First-principles data

LaCu7O12 (Im-3), neutral Cu vacancy (6-fold site), 40-atom cell | DFT-HSE06 | electronic density of states near the Fermi level (within about 0.4 eV) 0.183 states/eV per atom
LuRhSn (P31m, no. 157) | DFT-HSE06 | electronic density of states near the Fermi level (within about 0.4 eV) 0.431 states/eV per atom
Zr<sub>2</sub>TaC<sub>2</sub> (C2/c, no. 15) | DFT-r2SCAN | electronic density of states near the Fermi level (within about 0.4 eV) 0.367 states/eV per atom
Ti<sub>3</sub>CrRu<sub>4</sub> (P4/mmm, no. 123) | DFT-PBEsol | electronic density of states near the Fermi level (within about 0.4 eV) 0.725 states/eV per atom | spin polarization P close to the Fermi level 52.87 % | maximum atom-resolved spin moment 1.837 μB
Ca<sub>2</sub>Au<sub>3</sub>InAl<sub>4</sub> (P-4m2, no. 115), neutral In antisite on the Au site (4-fold site), 30 atoms/cell | DFT-HSE06 | electronic density of states near the Fermi level (within about 0.4 eV) 0.344 states/eV per atom
IrSn<sub>4</sub> (C2/m, no. 12) | r²SCAN+SOC | electronic density of states near the Fermi level (within about 0.4 eV) 0.330 states/eV per atom
Ti<sub>3</sub>C<sub>2</sub>Si MAX phase, Lu replacing Ti (6-fold site), 1/24 substitution | DFT-HSE06 | electronic density of states near the Fermi level (within about 0.4 eV) 0.250 states/eV per atom
Fe<sub>4</sub>PdNi<sub>7</sub> (P-1, no. 2), neutral Ni-site vacancy (site 1 of 4), 24 atoms/cell | DFT (LDA) | electronic density of states near the Fermi level (within about 0.4 eV) 1.148 states/eV per atom | spin polarization P close to the Fermi level -48.34 % | net spin magnetization integrated over the cell 29.87 μB | maximum atom-resolved spin moment 2.688 μB
Sc<sub>2</sub>Te (I4/mmm, no. 139), W replacing Sc (5-fold site), 1/20 substitution | DFT-HSE06 | electronic density of states near the Fermi level (within about 0.4 eV) 0.669 states/eV per atom
BaLaAl2Ge2 (P-3m1), neutral Al vacancy, 54-atom cell | DFT-PBEsol (remark: doubtful: the cells may differ in a second way, such as a distortion that only some of them made, so their differences needn't come from the stated change) | electronic density of states near the Fermi level (within about 0.4 eV) 0.474 states/eV per atom
Ti<sub>6</sub>CuAl<sub>5</sub> (Cmmm, no. 65), neutral Ti-site vacancy (next to 6 Al, 2 Cu and 4 Ti), 36 atoms/cell | LAK | electronic density of states near the Fermi level (within about 0.4 eV) 0.837 states/eV per atom
CaLa<sub>2</sub>SnN (P2/m, no. 10), As replacing Sn, 1/6 substitution | DFT-r2SCAN | electronic density of states near the Fermi level (within about 0.4 eV) 0.494 states/eV per atom